DFT results

Within DFT-r2SCAN, a neutral native actinium interstitial (Ac$_{i}$) in AcMnOTe$_2$ in #12 (30 atoms per supercell) (remark: not the ground state) is found to have a density of states within about 0.4 eV of the Fermi energy of 0.206 states/eV per atom, an electron spin polarization in an energy window around E$_F$ of 85.44 %, a net μ$_{spin}$ per cell of 27 Bohr magnetons and a maximum spin magnetic moment on a single atom of 4.158 Bohr magnetons.
ScRhPtZn intermetallic in #216 was studied in rVV10, where its density of states within about 0.4 eV of the Fermi energy equals 0.445 states/eV per atom.
Neutral antisite platinum on the tin sublattice (Pt$_{Sn}$) in Ta$_6$PtSn intermetallic in #200 (32 atoms per supercell) was studied in DFT-r2SCAN, where its density of states within about 0.4 eV of the Fermi energy equals 0.937 states/eV per atom.
Ba$_2$AuCu intermetallic in #26 was studied in DFT (LDA), where its density of states within about 0.4 eV of the Fermi energy equals 0.628 states/eV per atom.
Co$_7$Si (cobalt silicide) in #225 was studied in DFT-HSE06, where its density of states within about 0.4 eV of the Fermi energy equals 0.252 states/eV per atom, its electron spin polarization in an energy window around E$_F$ equals 7.95 % and its maximum spin magnetic moment on a single atom equals 1.731 Bohr magnetons.
Within mBEEF, FePb2 in I4/mcm is found to have a density of states within about 0.4 eV of the Fermi energy of 0.577 states/eV per atom, an electron spin polarization in an energy window around E$_F$ of -34.11 % and a maximum spin magnetic moment on a single atom of 2.978 Bohr magnetons.
Substitutional iron on the ruthenium site (Fe$_{Ru}$) (4-fold site) in MgRu$_6$As$_4$ (magnesium ruthenium arsenide) in #187 (1 out of 18) was studied in DFT-PBEsol, where its density of states within about 0.4 eV of the Fermi energy equals 0.693 states/eV per atom.
Within DFT (LDA), TiAl2 in I41/amd is found to have a density of states within about 0.4 eV of the Fermi energy of 0.468 states/eV per atom.
Within r²SCAN+SOC, substitutional arsenic on the antimony site (As$_{Sb}$) in Hf$_5$Ga$_2$Sb (hafnium gallium antimonide) in #69 (1 out of 4) is found to have a density of states within about 0.4 eV of the Fermi energy of 0.923 states/eV per atom.
Br substituting for Se (site 1 of 6) in TaWSSe3 in Cm (1 in 12) was studied in r²SCAN+D3(BJ), where its density of states within about 0.4 eV of the Fermi energy equals 0.230 states/eV per atom.
Within N12, Nb3AsTe3 in P63/m is found to have a density of states within about 0.4 eV of the Fermi energy of 0.473 states/eV per atom.
Ti10AuSb5 in C2 was studied in DFT-PBEsol, where its density of states within about 0.4 eV of the Fermi energy equals 0.950 states/eV per atom.
Within DFT-HSE06, a neutral native cobalt interstitial (Co$_{i}$) in La$_2$CoCuC (lanthanum cobalt copper carbide) in #123 (30 atoms per supercell) is found to have a density of states within about 0.4 eV of the Fermi energy of 0.392 states/eV per atom.
Within DFT-PBEsol, a neutral Rh vacancy defect (Vac_Rh) (site 2 of 2) in NbMnRh6 in P4/mmm (cell size N_atoms = 32) is found to have a density of states within about 0.4 eV of the Fermi energy of 0.985 states/eV per atom, an electron spin polarization in an energy window around E$_F$ of 18.42 %, a net μ$_{spin}$ per cell of 12.15 Bohr magnetons and a maximum spin magnetic moment on a single atom of 3.316 Bohr magnetons.
Within vdW-DF-cx, ordered Hf$_{0.25}$Zr$_{0.25}$Ti$_{0.5}$FeIrGa in #121 is found to have a density of states within about 0.4 eV of the Fermi energy of 0.362 states/eV per atom.
Substitutional titanium on the tantalum site (Ti$_{Ta}$) (next to 7 Al, 5 Cu, 1 Ta and 3 W) in Ta$_3$WCu$_4$Al$_4$ intermetallic in #8 (1 out of 9) was studied in r²SCAN+SOC, where its density of states within about 0.4 eV of the Fermi energy equals 0.439 states/eV per atom.
A neutral rhodium vacancy defect (Vac$_{Rh}$) (next to 2 Ir and 10 Rh) in IrRh$_7$ intermetallic in #225 (32 atoms per supercell) was studied in DFT-r2SCAN, where its density of states within about 0.4 eV of the Fermi energy equals 1.298 states/eV per atom.
Within DFT-HSE06, a neutral N vacancy in Ba3SnN in P63/mmc (30-atom cell) is found to have a density of states within about 0.4 eV of the Fermi energy of 0.633 states/eV per atom.
Within DFT (LDA), La10Ge3As3 in P31m is found to have a density of states within about 0.4 eV of the Fermi energy of 0.955 states/eV per atom.
Substitutional copper on the titanium site (Cu$_{Ti}$) in titanium(IV) sulfide in #164 (1 out of 9) was studied in HSE06+D3(BJ), where its density of states within about 0.4 eV of the Fermi energy equals 0.197 states/eV per atom, its electron spin polarization in an energy window around E$_F$ equals 13.15 %, its net μ$_{spin}$ per cell equals 2.149 Bohr magnetons and its maximum spin magnetic moment on a single atom equals 0.564 Bohr magnetons.
Within WC, Sc$_4$Zr$_2$Al$_2$SiC in #139 is found to have a density of states within about 0.4 eV of the Fermi energy of 0.477 states/eV per atom.
Substitutional cadmium on the magnesium site (Cd$_{Mg}$) in C15b MgLaNi$_4$ (1 out of 4) was studied in DFT-PBEsol, where its density of states within about 0.4 eV of the Fermi energy equals 0.875 states/eV per atom.
Within DFT-PBEsol, MnFe2Si in Fm-3m is found to have a density of states within about 0.4 eV of the Fermi energy of 0.816 states/eV per atom, an electron spin polarization in an energy window around E$_F$ of 84.54 % and a maximum spin magnetic moment on a single atom of 2.410 Bohr magnetons.
Within r²SCAN+SOC, substitutional hafnium on the zirconium site (Hf$_{Zr}$) (3-fold site) in Zr$_3$C$_2$Sn MAX phase (1 out of 18) is found to have a density of states within about 0.4 eV of the Fermi energy of 0.263 states/eV per atom.